Simulation summary

crystal	space group	case	theory	remark	result
individual Re atom on a free-standing 1H-MoTe2 monolayer in which O occupies one Te site of the upper Te plane	-	-	HSE06+rVV10 on r2SCAN+rVV10 geometries	the same calculation in r2SCAN+rVV10 missed its lab check	−ΔE_ads at the most stable site, relative to the free atom 5.28 eV; transition-state energy relative to the isolated atom, for passage through the sheet -3.57 eV; energy relative to an adatom on the pristine sheet at its deepest site -4.02 eV; saddle-point energy for permeation through the sheet, relative to an adatom on the pristine sheet -2.31 eV
H3PO4-mediated Si–N bond scission in the SiBN model cluster SiF3-NHBH2 in water	-	3 further explicit waters, etchant at 1 mol/L, associative path	LC-ωPBE-D3(BJ)/SMD//B3LYP-D4	this method missed its lab check; ωB97M-V's Si-N barriers are far below those from measured etch rates	Δ‡G at 25 °C (greatest increase from the reactants or any preceding local minimum) 56.5 kJ mol⁻¹; log₁₀(k_TST/s⁻¹) per bond (25 °C, [etchant] = 1 M) 2.9
ferroelectric o-phase (Pca21) ZrO2 (001) layer between two grounded N-terminated ZrN (111) contacts	-	8 cation planes thick, rock-salt ZrN strained to fit the film, single domain, polarization counted from cubic fluorite, at the interface that the polarization points toward	r2SCAN+rVV10	not checked against measurements; the electrode is strained by up to 6.2%; an electrode reconstructed; an interface reacted; the film reconstructed here	area density of Zr···Zr contacts spanning the film–electrode interface 36.3 per nm²; shortest Zr(film)–Zr(electrode) distance 3.02 angstrom; Zr–Zr distance averaged over contacts spanning the film–electrode interface 3.62 angstrom
CpRh(COD)* -> (COD)Rh(cyclo[CCHCHCHCH])* + H* on rhodium(100)	-	cod: 1,5-cyclooctadiene	RPBE//rev-vdW-DF2	-	energy barrier for the surface reaction from the adsorbed initial state 0.87 eV; apparent activation energy relative to the gas-phase reactant 0.59 eV
reaction Al(acac)(CH3)* → Al(acac)* + CH3* on Al/Cu-terminated θ-CuAl2(101)	-	acac: acetylacetonate	rev-vdW-DF2	this method puts whole depositions too far uphill	reaction energy for separately adsorbed reactants and products 0.75 eV
hydroxyl-covered anatase TiO2(001) with a terminal OH density of 4.7 × 10¹⁴ cm⁻²	-	In atom (bonded to 3 C, and to O of the surface) of intact adsorbed InMe3, coverage 0.78 per nm²	HSE06 ΔSCF on r2SCAN+rVV10 geometries	its lab check passed, but had no case like this; the real surface's full reconstruction is left out; its calibration, in a metal, may not carry over	In 3d5/2 binding energy (referenced to the vacuum level of the adsorbate-free surface, calibrated to one measured line) 449.11 eV
α-cristobalite SiO2(101) slab bearing 4.9 single silanols (≡Si-OH) per square nanometer of surface	-	band of the bend of OH bonded to Zn (one mode per cell) at the reacting site before the step Zn-O-H* + HfCl4 → Zn-O-HfCl3* + HCl (earlier: ZnMe2 binds at O-H and loses Me as CH4, then H2O replaces the grafted group's Me with OH, releasing CH4), 1.6 nm² cell	PBEsol	such values missed their lab check in r2SCAN+rVV10	harmonic frequency 784 cm^-1
monoclinic ZrO2	P21/c, #14	Hf substitutional on Zr neighboring an Y substitutional on Zr, charge +1, spin 1, about C1 symmetry	PBEsol on HSE06 geometries	-	sum of Hf atomic spin populations 0.00 electrons; sum of O atomic spin populations 2.06 electrons; sum of Y atomic spin populations -0.01 electrons; sum of Zr atomic spin populations -0.06 electrons